{"formula": "α-Al2O3", "sg": "R-3c", "case": "La on Al's site next to Zn on Al's site, in its lowest form at each charge", "xc": "DD-r2SCAN", "remark": "the supercell may bias an open shell's anisotropy; not checked against measurements", "lowest principal value of the force dipole tensor at defect charge q = 0 (positive when it dilates the crystal) [eV]": 28.5, "middle principal value of the elastic dipole tensor P_ij at q = 0 (positive = expands the crystal) [eV]": 39.4, "maximum eigenvalue of the elastic dipole tensor P_ij for q = 0 (positive = expansive) [eV]": 48.8}
{"formula": "4H-SiC", "sg": "P63mc", "case": "Sc on Si's site next to Si on C's site, in its lowest form at each charge", "xc": "r2SCAN", "remark": "not checked against measurements", "lowest principal value of the force dipole tensor at defect charge q = 0 (positive when it dilates the crystal) [eV]": 13.2, "middle principal value of the elastic dipole tensor P_ij at q = 0 (positive = expands the crystal) [eV]": 42.8, "maximum eigenvalue of the elastic dipole tensor P_ij for q = 0 (positive = expansive) [eV]": 42.8}
{"formula": "Si (elemental silicon)", "case": "complex formed by S on a lattice site and B on a lattice site, in its lowest form at each charge", "xc": "r2SCAN", "algebraically smallest eigenvalue of P_ij, the elastic dipole tensor, in the +1 charge state with E_F at the valence-band edge (positive if the crystal expands) [eV]": -10.5, "intermediate principal component of the defect elastic dipole in charge state +1, Fermi energy at the valence-band maximum, positive for a defect that expands the host [eV]": -10.5, "most positive principal value of the elastic dipole tensor for charge state +1, Fermi level pinned at the VBM (positive for an expansive defect) [eV]": 0.6}
{"formula": "GaN (gallium mononitride)", "case": "complex formed by S substituting for N and F substituting for N, in its lowest form at each charge", "xc": "HSE06", "remark": "the pair may not be bound; not checked against measurements", "algebraically smallest eigenvalue of P_ij, the elastic dipole tensor, in the +3 charge state with E_F at the valence-band edge (positive if the crystal expands) [eV]": 19.4, "intermediate principal component of the defect elastic dipole in charge state +3, Fermi energy at the valence-band maximum, positive for a defect that expands the host [eV]": 29.1, "most positive principal value of the elastic dipole tensor for charge state +3, Fermi level pinned at the VBM (positive for an expansive defect) [eV]": 29.3}
{"formula": "AlN (aluminium nitride)", "case": "complex formed by a N-site vacancy and Hf substituting for Al, in its lowest form at each charge", "xc": "HSE06", "remark": "not checked against measurements", "algebraically smallest eigenvalue of P_ij, the elastic dipole tensor, in the +1 charge state with E_F at the valence-band edge (positive if the crystal expands) [eV]": 3.0, "intermediate principal component of the defect elastic dipole in charge state +1, Fermi energy at the valence-band maximum, positive for a defect that expands the host [eV]": 8.3, "most positive principal value of the elastic dipole tensor for charge state +1, Fermi level pinned at the VBM (positive for an expansive defect) [eV]": 9.8}
{"formula": "ordered Hf0.5Zr0.5O2", "sg": "Pc, No. 7", "case": "complex formed by Sr substituting for Hf and C substituting for O, an ordered alloy, in its lowest form at each charge", "xc": "DD-r2SCAN", "remark": "the supercell may bias an open shell's anisotropy; not checked against measurements", "algebraically smallest eigenvalue of P_ij, the elastic dipole tensor, in the -1 charge state with E_F at the valence-band edge (positive if the crystal expands) [eV]": 16.9, "intermediate principal component of the defect elastic dipole in charge state -1, Fermi energy at the valence-band maximum, positive for a defect that expands the host [eV]": 24.1, "most positive principal value of the elastic dipole tensor for charge state -1, Fermi level pinned at the VBM (positive for an expansive defect) [eV]": 30.0}
{"formula": "m-hafnium dioxide", "case": "complex formed by Nb substituting for Hf and In substituting for Hf, in its lowest form at each charge", "xc": "r2SCAN", "remark": "the supercell may bias an open shell's anisotropy; not checked against measurements", "algebraically smallest eigenvalue of P_ij, the elastic dipole tensor, in the -1 charge state with E_F at the valence-band edge (positive if the crystal expands) [eV]": 0.7, "intermediate principal component of the defect elastic dipole in charge state -1, Fermi energy at the valence-band maximum, positive for a defect that expands the host [eV]": 3.2, "most positive principal value of the elastic dipole tensor for charge state -1, Fermi level pinned at the VBM (positive for an expansive defect) [eV]": 6.0}
{"formula": "sinoite (disilicon dinitride oxide)", "case": "silicon–oxygen divacancy, in its lowest form at each charge", "xc": "DD-r2SCAN", "remark": "the spin is unsure; the supercell may bias an open shell's anisotropy; not checked against measurements", "lowest principal value of the force dipole tensor at defect charge q = 0 (positive when it dilates the crystal) [eV]": -1.3, "middle principal value of the elastic dipole tensor P_ij at q = 0 (positive = expands the crystal) [eV]": 3.7, "maximum eigenvalue of the elastic dipole tensor P_ij for q = 0 (positive = expansive) [eV]": 4.5}
{"formula": "monoclinic zirconium oxide", "sg": "P2_1/c, No. 14", "case": "complex formed by Ta substituting for Zr and Sc substituting for Zr, in its lowest form at each charge", "xc": "HSEsol", "remark": "the supercell may bias an open shell's anisotropy; not checked against measurements", "algebraically smallest eigenvalue of P_ij, the elastic dipole tensor, in the -1 charge state with E_F at the valence-band edge (positive if the crystal expands) [eV]": -7.0, "intermediate principal component of the defect elastic dipole in charge state -1, Fermi energy at the valence-band maximum, positive for a defect that expands the host [eV]": -4.0, "most positive principal value of the elastic dipole tensor for charge state -1, Fermi level pinned at the VBM (positive for an expansive defect) [eV]": 1.4}
{"formula": "GaAs (gallium monoarsenide)", "case": "complex formed by an As-site vacancy and Se substituting for As, in the lowest form on its migration path", "xc": "HSE06", "remark": "a rival form or path lies close; the same calculation in r2SCAN missed its lab check", "algebraically smallest eigenvalue of P_ij, the elastic dipole tensor, in the -2 charge state with E_F at the valence-band edge (positive if the crystal expands) [eV]": -10.6, "intermediate principal component of the defect elastic dipole in charge state -2, Fermi energy at the valence-band maximum, positive for a defect that expands the host [eV]": 0.7, "most positive principal value of the elastic dipole tensor for charge state -2, Fermi level pinned at the VBM (positive for an expansive defect) [eV]": 1.9}
{"formula": "HfSiO4 (hafnium(IV) silicate)", "sg": "I4_1/amd, No. 141", "case": "complex formed by Y substituting for Hf and F substituting for O, in its lowest form at each charge", "xc": "DD-r2SCAN", "remark": "not checked against measurements", "lowest principal value of the force dipole tensor at defect charge q = 0 (positive when it dilates the crystal) [eV]": 11.3, "middle principal value of the elastic dipole tensor P_ij at q = 0 (positive = expands the crystal) [eV]": 12.7, "maximum eigenvalue of the elastic dipole tensor P_ij for q = 0 (positive = expansive) [eV]": 16.3}
{"formula": "α-quartz silicon(IV) oxide", "sg": "P3_221, No. 154", "case": "complex formed by a Cu interstitial defect and Sn substituting for Si, in its lowest form at each charge", "xc": "r2SCAN", "remark": "not checked against measurements", "algebraically smallest eigenvalue of P_ij, the elastic dipole tensor, in the +1 charge state with E_F at the valence-band edge (positive if the crystal expands) [eV]": 1.5, "intermediate principal component of the defect elastic dipole in charge state +1, Fermi energy at the valence-band maximum, positive for a defect that expands the host [eV]": 4.0, "most positive principal value of the elastic dipole tensor for charge state +1, Fermi level pinned at the VBM (positive for an expansive defect) [eV]": 10.1}